Simulation summary

Zn8TeSe7 (F-43m); derived from AMSET without the carriers' screening of phonons (r2SCAN's bands fitted to HSE06's, with spin-orbit coupling), and from the phonons' Boltzmann equation (r2SCAN); ZT_max (n-type, T = 600 K, κph scaled from 300 K): 0.0431
copper tantalum selenide (I-42m); r2SCAN+rVV10; wavenumber of the lowest optical phonon at the Γ point: 49 cm^-1; highest phonon frequency at Γ with the non-analytical term correction: 278 cm^-1; Pekar factor 1/ε∞ − 1/ε_0: 0.0131